With PBEsol, we obtain for Li substituting for Mg in GaPt2Mg in I4/mmm, No. 139 (1 out of 8) a substitution energy of -0.07 eV.
Calculations on Mg substituting for Ag in AgAu2 in Fddd, No. 70 (1 out of 8) with OFR2 (remark: doubtful: it includes the strain energy of another functional's geometry) yield a substitution energy of -1.27 eV.
With r2SCAN, we obtain for Bi substituting for Ti in Sr3Ti2RhO9 in P-3m1 (1 in 6) a substitution energy of 8.57 eV.
With PBEsol, we obtain for Pt substituting for Zn in 2H-ZnS (1 out of 18) a substitution energy of 3.16 eV.